{"compound": "Zr2AlN", "space_group": "R-3m", "system": "(11-20) surface, 9.6 Å film", "method": "HSE06", "work function Φ [eV]": 3.1}
{"compound": "As1 N1 V2(11-20) surface", "space_group": "P63/mmc", "system": "7.6 Å thick film", "method": "PBEsol", "work function Φ [eV]": 4.5}
{"compound": "Ba2 La1 Rh1(100) surface", "space_group": "P4/nmm", "system": "12.3 Å thick film", "method": "r²SCAN+rVV10", "work function Φ [eV]": 2.4}
{"compound": "Si1 Ti1(010) surface", "space_group": "Cmmm", "system": "12.4 Å thick film", "method": "r²SCAN+rVV10", "work function Φ [eV]": 3.6}
{"compound": "Co5 Mo1(10-10) surface", "space_group": "P-62m", "system": "3.8 Å thick film", "method": "LDA", "work function Φ [eV]": 4.5}
{"compound": "Ca1 Cu2 Si1(10-10) surface", "space_group": "P63/mmc", "system": "10.5 Å thick film", "method": "MGGAC", "work function Φ [eV]": 3.4}
{"compound": "AgCu3", "space_group": "P4/mmm", "system": "(110) surface, 5.7 Å film", "method": "HSE12", "work function Φ [eV]": 4.4}
{"compound": "Mo4 Re1 S8 Se2", "space_group": "Cm", "system": "nanosheet, 2 ML", "method": "LDA", "remark": "doubtful", "work function Φ [eV]": 4.4}
{"compound": "Mo3 V5(110) surface", "space_group": "P4/mmm", "system": "6.4 Å thick film", "method": "HSE06", "work function Φ [eV]": 4.9}
{"compound": "Ag1 Hf1 Nb1", "system": "(100)-oriented slab, thickness ≈ 8 Å, Au substituted for the outermost Ag", "method": "MGGAC", "work function Φ [eV]": 3.8}
{"compound": "Cu1 Pt2", "system": "(0001)-oriented slab, thickness ≈ 13 Å, Pd substituted for the outermost Pt", "method": "HSE12s", "work function Φ [eV]": 5.3}
{"compound": "CoSb2O3Br2", "system": "Pb substituting for Sb in a sheet, 12.5% Pb", "method": "r²SCAN+rVV10", "remark": "not the ground state; doubtful", "work function Φ [eV]": 5.8}
{"compound": "Ga1 Hf1 V1(100) surface", "space_group": "P4/nmm", "system": "9.2 Å thick film", "method": "r2SCAN", "work function Φ [eV]": 3.9}
{"compound": "Ba6 Pd2 Zn1(11-20) surface", "space_group": "P-31m", "system": "7.9 Å thick film", "method": "HSE06", "work function Φ [eV]": 2.2}
{"compound": "O1 Ru1 Zr3", "system": "(110)-oriented slab, ca. 9 Å thick, in the ordered crystal's own setting", "method": "PBEsol", "work function Φ [eV]": 3.3}
{"compound": "Ag2 S6 Ti1 V2(110) surface", "space_group": "C2/m", "system": "9.5 Å thick film", "method": "PBEsol", "work function Φ [eV]": 5.3}
{"compound": "CaRhN", "space_group": "P4/mmm", "system": "(110) surface, 10.1 Å film", "method": "BLYP", "work function Φ [eV]": 2.8}
{"compound": "Ir8 Mo1", "system": "(100)-oriented slab, roughly 8 Å in thickness, corresponding to a {110} face of the cubic parent", "method": "r2SCAN", "work function Φ [eV]": 4.8}
{"compound": "Sb1 Sc1 Se1(110) surface", "space_group": "P4/nmm", "system": "10.7 Å thick film", "method": "LDA", "remark": "doubtful", "work function Φ [eV]": 3.9}
{"compound": "In1 Mg3 Pd1", "system": "(001)-oriented slab, approximately 9 Å thick, indexed in the ordered unit cell, with Al on the outermost In sites", "method": "TM", "work function Φ [eV]": 3.8}
{"compound": "Au1 Ba1 Sc1(100) surface", "space_group": "P4/nmm", "system": "14.5 Å thick film", "method": "HSE12s+SOC", "work function Φ [eV]": 2.5}
{"compound": "Ni2 Se3 Te1", "space_group": "R-3m", "system": "nanosheet, 2 ML", "method": "r²SCAN+D3(BJ)", "work function Φ [eV]": 4.9}
{"compound": "Ru4 Ti3 W1(11-20) surface", "space_group": "R-3m", "system": "6.5 Å thick film", "method": "PBEsol", "work function Φ [eV]": 4.7}
{"compound": "Pb1 Te2(100) surface", "space_group": "I4/mcm", "system": "3.4 Å thick film", "method": "PBEsol", "work function Φ [eV]": 4.8}
{"compound": "LaNiAu2", "space_group": "Cmcm", "system": "(001) surface, 3.7 Å film", "method": "PBEsol", "work function Φ [eV]": 4.8}
{"compound": "Co1 Ga5 Rh4(110) surface", "space_group": "P4/mmm", "system": "4.2 Å thick film", "method": "HSE06", "remark": "doubtful", "work function Φ [eV]": 4.7}
{"compound": "Ir2 Ti3 W1(101) surface", "space_group": "P4/mmm", "system": "8.8 Å thick film", "method": "r2SCAN", "work function Φ [eV]": 4.1}
{"compound": "Hf2 Ta1 Te6", "space_group": "C2/m", "system": "nanosheet, 1-layer-thick film", "method": "rev-vdW-DF2", "work function Φ [eV]": 4.7}
{"compound": "Ba2 Bi1 Fe1 O6(110) surface", "space_group": "Fm-3m", "system": "11.7 Å thick film", "method": "PBEsol", "remark": "not the ground state", "work function Φ [eV]": 4.2}
{"compound": "LaPdSi", "space_group": "I41md", "system": "(110) surface, 12.0 Å film", "method": "r2SCAN", "work function Φ [eV]": 3.5}
{"compound": "Nb1 Ni8(100) surface", "space_group": "I4/mmm", "system": "15.0 Å thick film", "method": "BEEF-vdW", "work function Φ [eV]": 5.0}
{"compound": "Ru3Pt2Ni", "space_group": "Cm", "system": "(010) surface, 5.4 Å film", "method": "HSE06", "remark": "doubtful", "work function Φ [eV]": 4.7}